When Ti on Hf's site next to interstitial O in monoclinic HfO2 (P21/c) (charge -1, spin 1/2, about C1 symmetry, nucleus: O with 1 O at 2.03 Å and 3 Hf at 2.08 to 2.22 Å, 2.03 Å from the atom with the most spin) is calculated with r2SCAN on HSE06 geometries (remark: this charge is never the stable one), the ¹⁷O C_Q is -4.14 MHz and the integrated spin magnetization in the atom's Voronoi volume is 0.384 electrons.
We ran binary-encounter-Bethe (BEB) theory on G0W0 levels//ωB97X-D3(BJ) on gaseous Si(NMe2)2(NEtMe) (name: bis(dimethylamido)(ethylmethylamido)silicon) (remark: not checked against measurements) and found that its total ionisation cross section σ_ion for 8 eV electrons is 0.260 Å², its total ionisation cross section σ_ion for 10 eV electrons is 1.25 Å², its total ionisation cross section σ_ion for 12 eV electrons is 2.51 Å², its total ionisation cross section σ_ion for 15 eV electrons is 5.56 Å², its total ionisation cross section σ_ion for 20 eV electrons is 12.7 Å² and its total ionisation cross section σ_ion for 30 eV electrons is 23.1 Å².
We ran r2SCAN with HSE06 band edges on Pt replacing Y in trigonal YOF (in the growth that favours it most, with chemical potentials relative to the elements of 0 eV for Pt and -8.07 eV for Y) (remark: not checked against measurements) and found that its defect formation energy of the +3 charge state for E_F at the valence band edge is -0.55 eV, its defect formation energy of the +2 charge state for E_F at the valence band edge is 0.02 eV, its defect formation energy of the +1 charge state for E_F at the valence band edge is 1.42 eV, its defect formation energy of the 0 charge state for E_F at the valence band edge is 3.11 eV, its defect formation energy of the -1 charge state for E_F at the valence band edge is 5.18 eV and its defect formation energy of the -2 charge state for E_F at the valence band edge is 9.80 eV.
We ran PBEsol at r2SCAN's lattice on As on Ga's site next to Be on Ga's site in zinc-blende GaAs (F-43m) (charge 0, Cs symmetry, local vibrational mode: the 3rd highest of 3) and found that its vibrational wavenumber in the harmonic approximation using a cell with 64 sites and a single k point is 465 cm^-1.
When the reaction Ir(Me-amd)(CO)2* → Ir(Me-amd)(CO)* + CO* on Ir(111) precovered with 15.5 Zn per nm² (1.61 nm² cell, Me-amd: N,N'-dimethylacetamidinate) is calculated with harmonic transition-state theory on rev-vdW-DF2 (remark: this method missed its lab check on clean surfaces' barriers; may be too fast, as any rise to the separated fragments isn't counted), the decadic logarithm of the forward rate coefficient in s⁻¹ at 200 °C is 1.3, the decadic logarithm of the forward rate coefficient in s⁻¹ at 300 °C is 3.4, the decadic logarithm of the forward rate coefficient in s⁻¹ at 400 °C is 4.9 and the log₁₀ of the surface reaction probability per collision from the gas phase at 300 °C is -5.2.
When interstitial Ag in monoclinic As2Se3 (P21/c) (in the growth that favours it most, with chemical potentials relative to the elements of -0.11 eV for Ag) is calculated with r2SCAN+rVV10 with HSE06 band edges (remark: a lower state may be missing; not checked against measurements), the defect formation energy of the +1 charge state for E_F at the valence band edge is -0.52 eV, the defect formation energy of the -1 charge state for E_F at the valence band edge is 2.78 eV and the defect formation enthalpy with the Fermi energy at midgap is 0.48 eV.
When one Mo adatom at the A step of Zr(0001), the step with a square microfacet is calculated with r2SCAN+rVV10 (remark: this method missed its lab check on metal adatoms; the slab's magnetism may be an artefact), the energy change on adsorbing a free atom at the step's foot (negative if bound) is -5.149 eV.
We ran PBEsol on NbAl3 (I4/mmm) (D022 structure, in tension along [100], other stresses relaxed) and found that its true axial stress σ_t under 1% tensile strain is 2.13 GPa, its true axial stress σ_t under 2.5% tensile strain is 5.25 GPa, its true axial stress σ_t under 5% tensile strain is 10.2 GPa, its true axial stress σ_t under 7.5% tensile strain is 14.6 GPa, its true axial stress σ_t under 10% tensile strain is 18.4 GPa and its true axial stress σ_t under 12.5% tensile strain is 21.2 GPa.
When B on the N site in h-BN (at the measured lattice, charge -1, spin 1/2, about C3v symmetry, nucleus: B with 3 B at 1.57 Å, part of the defect and with the most spin) is calculated with r2SCAN on HSE06 geometries, the nuclear quadrupole coupling constant of ¹¹B is 4.44 MHz and the integrated spin magnetization in the atom's Voronoi volume is 0.437 electrons.
We ran one-shot HSE06 on r2SCAN+rVV10 orbitals and geometries on an isolated slab with 8 metal-atom layers built from bulk ferroelectric Pca21 Hf0.5Zr0.5O2 in the (101) orientation (polar axis c, Hf and Zr in alternate planes, with 3 NH3 taken up on each face per 37 Å² cell) (remark: not checked against measurements; includes the effect of the field from its faces' net charge; the bare film is only metastable; it may have no barrier to the lower form; only metastable) and found that its ΔE per adsorbed NH3 with respect to the clean film (negative when adsorption is favored) is -0.882 eV.
We ran r²SCAN on the recoil ejection of I from the surface of Si(111) with one Si-H bond per outermost atom, of which 7.8 per nm² are converted to Si-I (kick along the outward normal to the I atom, which has 1 I-Si bond to the surface and is outermost, 1.15 nm² cell at 0 K) (remark: Bader's method divides the host's own bonds unreliably) and found that its mean partial charge from Bader analysis on the silicon attached to it before momentum transfer is 0.46 e.
We ran r2SCAN+rVV10 with HSE06 band edges on Ga replacing Pb in rock salt PbSe (with the pure elements as reservoirs) (remark: not checked against measurements) and found that its defect formation enthalpy with the Fermi energy at midgap is 0.86 eV and its equilibrium charge state for a mid-gap Fermi level is 1 e.
When Mg_Hf near the a-HfO2/a-SiO2 interface (0.2 Å into the amorphous SiO2 from interface 2, at a site bonded to 7 O, Fermi level at the VBM of amorphous HfO2, against hcp Mg and hcp Hf) is calculated with HSE06 (remark: one site in one model; not converged with the cell's size; a hybrid's energy for a metal is a doubtful reference; not checked against measurements), the formation energy, charge state -2 is 8.81 eV.
We ran rev-vdW-DF2//r2SCAN+rVV10 on the etch step (*Ge)GeF3 + F(g) → *Ge• + GeF4(g) (F• breaking the last Ge-Ge back bond; once the site has reacted with 2 F2) on (111) surface of germanium with one F atop every top-layer Ge atom (1.25 nm² cell) (remark: r2SCAN+rVV10 missed its lab check on barriers; an adsorbed atom starts beneath the surface; its electronic state is in doubt; no saddle was found; semilocal DFT tends to lower or remove radicals' barriers) and found that its overall barrier including desorption (largest rise from any state to a later one) is 0.33 eV.
When a Si vacancy near the HfO2/Si(001) interface (8.5 Å into the Si from interface 2, the lower (001) face of Si against HfO2, at a site bonded to 4 Si) is calculated with TASK (remark: one site in one model; the same calculation in HSE06 missed its lab check), the thermodynamic charge-state transition energy (0/-1) from the top of the silicon valence band is 0.66 eV.
We ran HSE06 on the complex formed by the F interstitial and Cl replacing O in monoclinic ZrO2 (P2_1/c, monoclinic) (charge +1, spin 1/2, on the O site with 3 Zr at a mean 2.09 Å, about C1 symmetry, nucleus: O with 3 Zr at 2.04 to 2.14 Å, 2.57 Å from the atom with the most spin) (remark: this charge is never the stable one) and found that its isotropic part of the ¹⁷O hyperfine tensor is -5.97 MHz, its anisotropic ¹⁷O hyperfine coupling constant b (A∥ = a + 2b) is -4.08 MHz, its ¹⁷O C_Q is -0.86 MHz, its quadrupole asymmetry parameter is 0.44, its integrated spin magnetization in the atom's Voronoi volume is 0.021 electrons and its s-projected spin magnetization within the atom's PAW sphere is 0.001 electrons.